{"formula": "silicon (100) surface, initially bare with p(2×2) buckled dimers, with 3.4 × 10¹⁴ I atoms/cm² adsorbed", "case": "surface unit cell of 1.18 nm²", "xc": "r²SCAN+rVV10", "remark": "from a provisional projection", "mean I-Si ICOHP for added I bonded to 1 Si [eV]": -5.49, "mean I-Si bond order (ICOBI) for added I bonded to 1 Si": 0.96}
{"formula": "zinc blende GaP", "sg": "F4̄3m", "case": "O_P–N_P pair, charge +1, Cs symmetry, local vibrational mode: the 5th highest of 6", "xc": "DFT-r2SCAN", "remark": "may lie within the host's longitudinal optical band", "harmonic vibrational wavenumber [cm-1]": 421, "harmonic vibrational frequency with ¹⁸O substituted for ¹⁶O at the defect O atom [cm-1]": 404}
{"formula": "wurtzite AlN", "sg": "P6₃mc", "case": "S_N–B_Al pair, lowest-energy structure taken separately for each charge", "xc": "DD-r²SCAN", "remark": "not checked against measurements", "charge-state -1 relaxation volume, Fermi level pinned to the valence band edge [Å^3]": 7.1, "relaxation volume in charge state -1 with the Fermi level at the conduction band minimum [Å^3]": 0.1, "strain derivative of the defect formation energy, dE_f/dε, for biaxial tension in the (001) plane, q = -1, E_F at the VBM [meV/%]": -232, "strain derivative of the defect formation energy for uniaxial stress along [100] (tensile strain positive), charge state -1, E_F at the VBM, minimum over defect orientations [meV/%]": -124, "formation energy change per unit tensile strain under [100] uniaxial stress, highest value over orientations, q = -1, E_F at the valence band maximum [meV/%]": 1}
{"formula": "CH₃CH₂OH* dissociation to CH₃CH₂O* + H* on F/Rh(111) with 9.9 F atoms/nm²", "case": "1.01 nm² surface supercell", "xc": "harmonic transition-state theory on RPBE//rev-vdW-DF2", "remark": "the barrier may be too high, as the path starts above the reactants' lowest state", "log10 of the rate constant of the forward reaction in s⁻¹ at 200 °C": -8.2, "log10 of the rate constant of the forward reaction in s⁻¹ at 300 °C": -4.4, "log10 of the rate constant of the forward reaction in s⁻¹ at 400 °C": -1.7, "log10 of the reverse rate constant in s⁻¹ at 300 °C, per site at unit coverages": 4.4, "log10 of the reactive uptake coefficient at 300 °C, excluding site blocking by the layer": -15.5}
{"formula": "cubic AlP", "case": "point defect Pt_Al", "xc": "DD-RSH-CAM", "remark": "spin-orbit coupling matters here, and is left out; less sure for a partly filled d or f shell", "trap level E_t − E_v (0/+) [eV]": 0.86, "trap depth E_c − E_t (0/+) [eV]": 1.62, "trap level E_t − E_v (-/0) [eV]": 1.29, "trap depth E_c − E_t (-/0) [eV]": 1.20}
{"formula": "InMe3 adsorbed on Ge(111), with one H on each top Ge atom", "case": "coverage 0.80 × 10¹⁴ cm⁻², molecular state", "xc": "HSE06-D3//r²SCAN+rVV10", "remark": "not checked against measurements; at best metastable, as a reacted form is lower in r2SCAN+rVV10", "ΔE_ads (negative means binding) [eV]": -0.58}
{"formula": "α-cristobalite SiO₂(101) surface with 4.9 single silanol groups per nm²", "case": "band of the O-H stretch of weakly hydrogen-bonded OH bonded to Al and Si (one mode per cell) at the reacting site before the step Al-O-H* + Hf(NMe2)4 → Al-O-Hf(NMe2)3* + HNMe2 (earlier: AlMe3 monomer binds at O-H and loses Me as CH4, then H2O replaces the grafted group's Me with OH, releasing CH4 (twice)), 1.6 nm² supercell", "xc": "r²SCAN+rVV10", "remark": "not checked against measurements", "IR intensity per cell with the field normal to the surface [km/mol]": 3.4}
{"formula": "HF-mediated Ge–O cleavage of Ge(OH)F₂-OSiH₃ in water (cluster model for the oxide of SiGe)", "case": "3 added explicit waters, c(etchant) = 1 mol/L, along the associative path", "xc": "PBE0-D3(BJ)/SMD//B3LYP-D4", "remark": "this method missed its lab check; another path, with a much lower barrier, may be taken instead", "Gibbs free energy of activation ΔG‡ at 25 °C for the greatest climb from the reactants or any previously reached minimum [kJ/mol]": 37.0, "common logarithm of the transition-state theory (TST) rate per bond per second in 1 molar etchant at 25 °C": 6.3}
{"formula": "HfO2", "sg": "Pca21", "case": "N on O's site, on the O site with 4 Hf neighbours at a mean 2.18 Å, net spin 0 μB at charge +5 and 1 μB at charge +4, in a metastable form at charge +4", "xc": "DFT-HSE06", "remark": "it has rearranged away from the named sites; one charge is never the lowest (negative U); an unsure charge correction; a lower structure may be missing; such energies were too low in their lab check", "vertical optical emission energy, conduction band to defect, charge +5 before capture [eV]": 0.90, "vertical photoionization energy for electron emission from charge state +4 [eV]": 3.67, "vertical optical emission energy, defect to valence band, charge +4 before capture [eV]": 2.41, "vertical photoionisation energy for hole release from charge state +5 [eV]": 5.19}
{"formula": "Ge-Ge bond cleavage by F⁻ in the germanium cluster model GeH₂(GeH₃)-GeH₃ in water", "case": "no-adduct direct mechanism, +1 explicit H2O, 1 M etchant", "xc": "PBE0-D3(BJ)/SMD//B3LYP-D4", "remark": "this method missed its lab check; with so few waters the barrier may be far off; ωB97M-V's barriers for Ge and SiGe are far above those from measured etch rates", "Gibbs free energy of activation ΔG‡ at 25 °C for the greatest climb from the reactants or any previously reached minimum [kJ/mol]": 127.1, "common logarithm of the transition-state theory (TST) rate per bond per second in 1 molar etchant at 25 °C": -9.5}
{"formula": "reaction Ru(Me-amd)2(CO)2* → Ru(CH3NC(CH3)NCH2)(Me-amd)(CO)2* + H* on Al-terminated RuAl(100) precovered with 2.5 CH3 per nm²", "case": "1.61 nm² cell, Me-amd: N,N'-dimethylacetamidinate", "xc": "rev-vdW-DF2", "remark": "this method missed its lab check on clean surfaces' barriers; the barrier may be far too high, as the path may not begin at the reactant's lowest pose; it binds differently on the clean surface", "change in transition-state energy from the clean surface, with both energies relative to the gas [eV]": -0.56}
{"formula": "4H-SiC", "case": "S_C–B_C pair, 4H polytype, charge 0, spin 1/2, on the hexagonal site of C and the quasi-cubic site of C, about C1 symmetry, nucleus: Si with 4 C at 1.88 to 1.90 Å, 2.73 Å from the atom with the most spin", "xc": "r²SCAN on HSE06 geometries", "remark": "probably depends on the cell's size; the isotropic part lacks core polarization", "isotropic part of the ²⁹Si hyperfine tensor [MHz]": 5.82, "axial spin-dipolar term b of the ²⁹Si A-tensor (A∥ = a_iso + 2b) [MHz]": -2.25}
{"formula": "bare α-Al₂O₃(11̄02) slab", "case": "ordered monolayer of the phosphonic acid C6H7O3P (R-PO(OH)2 → RPO3H* + H*, R = phenyl, H* on a surface anion)", "xc": "BEEF-vdW on rev-vdW-DF2 geometries", "remark": "this kind of calculation missed its lab check; at one density or more, protons moved, so the layer isn't quite the equation's product", "grafting density that minimizes the energy per molecule (candidates 2.74 and 4.11) [molecules/nm²]": 2.74}
{"formula": "AlI₃ on Al-terminated Al₃Ta(110) with 3.6 preadsorbed N(CH₃)₂ per nm²", "case": "1.4 nm² surface supercell", "xc": "rev-vdW-DF2", "remark": "the layer rearranges into a higher form than its reference, and a lower one may exist; it may split as it lands", "sum of net atomic Bader charges over the adsorbate [e]": -0.92, "work function change upon adsorption, ΔΦ [eV]": 0.77, "upper end of the adsorbate's harmonic vibrational spectrum [cm-1]": 294}
{"formula": "a-InGaZnO (In:Ga:Zn = 5:1:6)", "case": "O atom (bonded to 2 In and 1 Zn; to 3 In and 1 Zn without the defect; 3.26 Å from the defect) at an O vacancy holding one H (charge +1; as H on metal; the missing O was bonded to 3 In; nearest metals In at 2.1 Å, In at 2.3 Å, In at 2.5 Å, Zn at 3.4 Å and In at 3.5 Å)", "xc": "DFT-r2SCAN", "remark": "not checked against measurements; a learned potential made the glass; without the cell's charged background, about 0.2 eV higher per unit of positive charge; with the core hole its sign may differ", "initial-state oxygen 1s core-electron binding energy minus its mean value in the film without defects [eV]": 0.06, "O 1s binding energy shift in the initial-state approximation, relative to the same atom without the defect [eV]": -0.03}
{"formula": "gas-phase dissociative ionization e⁻ + Sn(tBu)(NMe2) → Sn(tBu) + NMe2⁺ (rearranged) + 2 e⁻", "xc": "PBE0-D3(BJ)//ωB97X-D3(BJ)", "remark": "not checked against measurements", "thermochemical threshold at 0 K [eV]": 8.43}
{"formula": "gas-phase dissociative ionization e⁻ + Ti(CH2Ph)Cl3 → TiCl3 + CH2Ph⁺ + 2 e⁻", "xc": "PBE0-D3(BJ)//ωB97X-D3(BJ)", "remark": "not checked against measurements", "thermochemical threshold at 0 K [eV]": 9.06}
{"formula": "the aqueous cleavage of the Si-N bond of Si(NH2)(OH)2-N(SiH3)2 (a cluster model of silicon nitride) by OH⁻ with N(CH3)4⁺", "case": "3 further explicit waters, etchant at 1 mol/L, its parts already together, associative path", "xc": "ωB97M-V/SMD//B3LYP-D4", "remark": "this method missed its lab check", "E_el(reactant complex) − E_el(separated reactants) [kJ/mol]": -91.7, "TS1 electronic energy relative to the free reactants (Si-O bond forms) [kJ/mol]": -36.2, "first-intermediate (adduct) electronic energy relative to the free reactants [kJ/mol]": -81.5, "relative electronic energy of TS2 (H transfer, separated reactants as zero) [kJ/mol]": -47.1, "electronic energy of the second intermediate (adduct) relative to the isolated reactants [kJ/mol]": -80.2, "electronic energy change from the separated reactants to transition state 3 (hydrogen transfer) [kJ/mol]": -76.2}
{"formula": "the reaction N2O* → N2* + O* on Ir(111) precovered with 1.9 (Cp) per nm²", "case": "1.61 nm² cell", "xc": "RPBE//rev-vdW-DF2", "remark": "the layer has a lower arrangement that the search missed; counts from the reactant's rearranged layer; the top may be too high, as its layer is in a higher form than the reactant's; the clean surface's cell may differ in width", "change in transition-state energy from the clean surface, with both energies relative to the gas [eV]": -0.18}
{"formula": "aqueous-phase Mo–O bond scission by HF + H₃O⁺ in the MoO₃ model cluster MoO₂(OH)-OMoO₂OH", "case": "extra explicit H2O: 3, etchant: 1 mol/L, preassociated, pathway: metal binds incoming ligand first", "xc": "ωB97M-V/C-PCM//B3LYP-D4", "remark": "this method missed its lab check; the change with temperature is unreliable; rough, as its top isn't a saddle; the metal has fewer neighbors than in many solids, so may react far more easily than its film; the metal may hold too few waters; ωB97M-V's barriers on metals are below measured ones; forms with a further bridge, which can be much lower, were left out", "log₁₀(k_TST/s⁻¹) per bond (80 °C, [preassociated etchant] = 1 M)": 5.3}
{"formula": "Si₂H₆* → SiH₃SiH₂* + H* on Si-terminated CoSi₂(111) with 4.0 Cp nm⁻² preadsorbed", "case": "1.49 nm² surface supercell", "xc": "optB88-vdW//rev-vdW-DF2", "remark": "the same calculation in rev-vdW-DF2 missed its lab check on clean surfaces' barriers; the layer has a lower arrangement that the search missed", "intrinsic activation energy of the surface step, from the adsorbed reactant [eV]": 1.19, "apparent activation barrier, referenced to the gas-phase reactant [eV]": 0.65}
{"formula": "hexagonal NbB₂", "sg": "P6/mmm", "case": "point defect Ga_Nb", "xc": "DFT-r2SCAN", "remark": "not checked against measurements; the ideal crystal is unstable in this method", "solution energy of Ga relative to bulk Ga and bulk Nb [eV]": 4.44}
{"formula": "a-InGaZnO (In:Ga:Zn = 1:1:2)", "case": "Ga atom (bonded to 4 O at 1.81 to 1.86 Å), quenched sample no. 8, free of defects", "xc": "DFT-r2SCAN", "remark": "such values missed their lab check; a learned potential made the glass", "⁷¹Ga quadrupolar coupling constant C_Q [MHz]": 9.6, "η_Q": 0.59}
{"formula": "cubic Cu", "sg": "Fm3̄m", "case": "Rh-N pair (Rh on Cu's site and interstitial N), 108-site cell, d_pair = 1.93 Å, 4 host neighbors in common, CN(N–Cu) = 5", "xc": "DFT-r2SCAN", "shortest N-Cu interatomic distance [angstrom]": 1.91}